First-principles data

Compound	Symmetry	Case	Method	Result	experiment
Na2BiSbO4	C2, no. 5	-	DFT-r2SCAN	theoretical density 5.922 g cm⁻³; mean nearest-neighbour (NN) spacing 2.108 Å; unit-cell edge length a 7.497 Å; cell length b 7.383 Å; lattice parameter c 5.721 Å; conventional unit cell angle β 128.7 °	-
GdAgS2	R-3m, no. 166	-	DFT-PBEsol	theoretical density 6.661 g cm⁻³; mean nearest-neighbour (NN) spacing 2.746 Å; unit-cell edge length a 4.027 Å; lattice parameter c 17.54 Å; ⟨dNN⟩ (Ag site, 6-fold coordination) 2.745 Å	-
Ta7Ni	I4/mmm	-	DFT-r2SCAN	theoretical density 16.02 g cm⁻³; mean nearest-neighbour (NN) spacing 2.794 Å; unit-cell edge length a 4.559 Å; lattice parameter c 13.22 Å; ⟨dNN⟩ (Ta site, 8-fold coordination) 2.820 Å	-
Ta3V4	I4/mmm, no. 139	-	DFT-PBEsol	theoretical density 11.79 g cm⁻³; mean nearest-neighbour (NN) spacing 2.665 Å; unit-cell edge length a 3.105 Å; lattice parameter c 21.80 Å; ⟨dNN⟩ (V site, 8-fold coordination) 2.678 Å	-
Mg3Lu4Al	P4/mmm, no. 123	-	DFT-r2SCAN	theoretical density 6.781 g cm⁻³; mean nearest-neighbour (NN) spacing 3.153 Å; unit-cell edge length a 3.647 Å; lattice parameter c 14.73 Å; ⟨dNN⟩ (Lu site, 14-fold coordination) 3.379 Å	-
La3O8	P-62m	-	DFT-PBEsol	theoretical density 4.670 g cm⁻³; mean nearest-neighbour (NN) spacing 2.253 Å; unit-cell edge length a 7.208 Å; lattice parameter c 4.305 Å; ⟨dNN⟩ (La site, 6-fold coordination) 2.294 Å	-
Pb3Be4S3Te4	R3m, no. 160	-	DFT-r2SCAN	theoretical density 5.611 g cm⁻³; mean nearest-neighbour (NN) spacing 2.481 Å; unit-cell edge length a 3.877 Å; lattice parameter c 86.20 Å; mean first-shell distance ⟨R⟩ for the Pb site 3.070 Å	-
Cs2Ag2ZrSe4	C222	-	DFT-HSE06	theoretical density 4.982 g cm⁻³; mean nearest-neighbour (NN) spacing 2.845 Å; unit-cell edge length a 6.379 Å; cell length b 14.61 Å; lattice parameter c 6.358 Å; ⟨dNN⟩ (Ag site, 4-fold coordination) 2.710 Å	-
ScPt2Cu	P4/mmm, no. 123	-	DFT-r2SCAN	theoretical density 13.69 g cm⁻³; mean nearest-neighbour (NN) spacing 2.743 Å; unit-cell edge length a 4.032 Å; lattice parameter c 3.720 Å; ⟨dNN⟩ (Cu site, 12-fold coordination) 2.779 Å	-
CaIrAu	Imma, no. 74	-	DFT-r2SCAN	theoretical density 12.29 g cm⁻³; mean nearest-neighbour (NN) spacing 2.843 Å; unit-cell edge length a 5.325 Å; cell length b 5.622 Å; lattice parameter c 7.748 Å; ⟨dNN⟩ (Au site, 6-fold coordination) 2.763 Å	-
LiLuCl4	I41/a, no. 88	-	DFT-r2SCAN	theoretical density 4.116 g cm⁻³; mean nearest-neighbour (NN) spacing 2.409 Å; unit-cell edge length a 6.352 Å; lattice parameter c 12.95 Å; mean first-shell distance ⟨R⟩ for the Cl site 2.357 Å	-
SrB6	Pm-3m	-	DFT-PBEsol	theoretical density 3.477 g cm⁻³; mean nearest-neighbour (NN) spacing 1.890 Å; unit-cell edge length a 4.176 Å; ⟨dNN⟩ (Sr site, 24-fold coordination) 3.072 Å	density = 3.42 g/cm³ (X-ray density), a = 4.2 Å (CaB6 type (D21))
Ir3CuAl4	I4/mmm, no. 139	I4/mmm ordering, 42% unlike pairs	DFT-r2SCAN	theoretical density 11.64 g cm⁻³; mean nearest-neighbour (NN) spacing 2.576 Å; unit-cell edge length a 4.215 Å; lattice parameter c 24.02 Å	-
AgTl5	P4/mmm	-	DFT-PBEsol	theoretical density 11.90 g cm⁻³; mean nearest-neighbour (NN) spacing 3.233 Å; unit-cell edge length a 3.425 Å; ⟨dNN⟩ (Tl site, 12-fold coordination) 3.381 Å	-
Ta3VRh2	Fmm2	-	DFT-r2SCAN	theoretical density 13.53 g cm⁻³; mean nearest-neighbour (NN) spacing 2.633 Å; unit-cell edge length a 5.151 Å; cell length b 8.682 Å; lattice parameter c 8.777 Å; ⟨dNN⟩ (Rh site, 10-fold coordination) 2.647 Å	-
Hf2Co2Ag	P4/mbm, no. 127	-	DFT-r2SCAN	theoretical density 12.25 g cm⁻³; mean nearest-neighbour (NN) spacing 2.624 Å; unit-cell edge length a 7.145 Å; lattice parameter c 3.094 Å; ⟨dNN⟩ (Ag site, 14-fold coordination) 3.006 Å	-